{"compound": "Hg₄PaI₅ (mercury protactinium iodide)", "space_group": "I4/m", "method": "r2SCAN+rVV10", "⟨q_Bader⟩(Hg) [e]": 0.01, "⟨q_Bader⟩(Pa) [e]": 2.09, "⟨q_Bader⟩(I) [e]": -0.42}
{"compound": "As2 Ba2 Cr3 O2", "space_group": "I4/mmm", "method": "r²SCAN", "⟨q_Bader⟩(Ba) [e]": 1.41, "⟨q_Bader⟩(Cr) [e]": 0.95, "⟨q_Bader⟩(As) [e]": -1.43, "⟨q_Bader⟩(O) [e]": -1.40}
{"compound": "Gd-Ni-Sn compound Gd₆Ni₂Sn", "space_group": "Immm", "method": "r²SCAN", "⟨q_Bader⟩(Gd) [e]": 0.90, "⟨q_Bader⟩(Ni) [e]": -1.69, "⟨q_Bader⟩(Sn) [e]": -1.99}
{"compound": "Sr₂ZnNbO₆ (strontium zinc niobium oxide)", "space_group": "C2/m", "method": "r²SCAN", "⟨q_Bader⟩(Sr) [e]": 1.64, "⟨q_Bader⟩(Zn) [e]": 1.49, "⟨q_Bader⟩(Nb) [e]": 2.79, "⟨q_Bader⟩(O) [e]": -1.26}